Computed values

skutterudite Co2Ge3Se3 / r²SCAN+rVV10 / calculated density 6.74 g/cm³ / decomposition energy (negative if stable) -77 meV atom⁻¹ / energy of cohesion 4.12 eV atom⁻¹ [observed: CoGe1.5Se1.5 (alloy, rhombohedral, R-3): density 6.643 g/cm³ (X-ray density)]
half-Heusler CuCdSb / r2SCAN / calculated density 7.87 g/cm³ / decomposition energy (negative if stable) 37 meV atom⁻¹ / energy of cohesion 2.54 eV atom⁻¹ / density of states at the Fermi level 0.28 per eV per atom
hexagonal RbTa3O6 [P-62m] / r²SCAN+rVV10 / calculated density 7.59 g/cm³ / decomposition energy (negative if stable) 149 meV atom⁻¹ / energy of cohesion 6.95 eV atom⁻¹
NaAl2Si2 [P-3m1] / r²SCAN+rVV10 / calculated density 2.09 g/cm³ / decomposition energy (negative if stable) 113 meV atom⁻¹ / energy of cohesion 3.62 eV atom⁻¹ / density of states at the Fermi level 0.36 per eV per atom
tetragonal NaMgIn2 [P4/mmm] / r2SCAN / calculated density 4.73 g/cm³ / decomposition energy (negative if stable) 20 meV atom⁻¹ / energy of cohesion 2.08 eV atom⁻¹ / density of states at the Fermi level 0.34 per eV per atom
Mg2Hg2In [I4mm] / PBE / calculated density 8.17 g/cm³ / decomposition energy (negative if stable) 40 meV atom⁻¹ / energy of cohesion 1.28 eV atom⁻¹ / density of states at the Fermi level 0.36 per eV per atom
RbTlBaCr2O8 [R3m] / r²SCAN+rVV10 / calculated density 5.26 g/cm³ / energy of cohesion 4.98 eV atom⁻¹
hexagonal KZrS2 [P6_3/mmc] / r2SCAN / calculated density 3.59 g/cm³ / decomposition energy (negative if stable) 5 meV atom⁻¹ / energy of cohesion 4.87 eV atom⁻¹ / density of states at the Fermi level 0.41 per eV per atom
hexagonal TiTe [P-6m2] / rev-vdW-DF2 / calculated density 6.93 g/cm³ / decomposition energy (negative if stable) 59 meV atom⁻¹ / density of states at the Fermi level 0.26 per eV per atom
monoclinic Cs2(HF2)Br [C2/m] / r²SCAN+rVV10 / calculated density 4.44 g/cm³ / decomposition energy (negative if stable) 12 meV atom⁻¹ / energy of cohesion 3.50 eV atom⁻¹
monoclinic InTeCl [C2/m] / optB86b-vdW / calculated density 4.69 g/cm³ / decomposition energy (negative if stable) 44 meV atom⁻¹
hexagonal ScBeB [P6_3/mmc] / r2SCAN / calculated density 3.08 g/cm³ / decomposition energy (negative if stable) 136 meV atom⁻¹ / density of states at the Fermi level 0.36 per eV per atom